Simulation summary

With LDA on rescaled PBEsol geometries, we obtain for a kink in the {100}-microfaceted close-packed step (A step) on the (111) surface of Rh (space group Fm-3m) (from the unreconstructed (9 7 13) vicinal surface, kink spacing 6.7 Å, terrace width 8.9 Å) (remark: the same calculation in r2SCAN+rVV10 missed its lab check) an E_kink of 246 meV, an estimated mean separation of thermally excited kinks (25 °C, independent-kink approximation) of 2000 nm, an estimated mean separation of thermally excited kinks (200 °C, independent-kink approximation) of 57 nm and an estimated mean separation of thermally excited kinks (400 °C, independent-kink approximation) of 9.6 nm.